Simulation summary

[r2SCAN] rhombohedral RbYbSe2 in R-3m (remark: doubtful: two programs disagree under PBEsol): cell volume per atom = 30 Å³/atom
[PBEsol] monoclinic TiWAl6 in C2/m: cell volume per atom = 15 Å³/atom
[r2SCAN] NiCo2HfO6 in R3: cell volume per atom = 10 Å³/atom
[TM] Hf4InGa in C2/m, on the lattice of Ti4InGa: density of states within about 0.2 eV of the Fermi energy = 0.516 states/eV per atom
[GFN1-xTB (tight binding)] monoclinic ordered Si2.5Ge1.5C in Cm, at 6 GPa: cell volume per atom = 17 Å³/atom
[sX-LDA] monoclinic Ba2LuBiO6 in C2/m (remark: doubtful: it includes the strain energy of another functional's geometry): relative total energy (R-3 phase taken as zero) = -0.06 meV/atom
[SCAN] tetragonal TiNiCo2 in P4/mmm, at 5 GPa (remark: doubtful): magnetic moment = 0.5 μB per atom
[optB88-vdW] UAuAs2 in P4/nmm (remark: doubtful: it includes the strain energy of another functional's geometry): formation energy from the elements = -0.4 eV per atom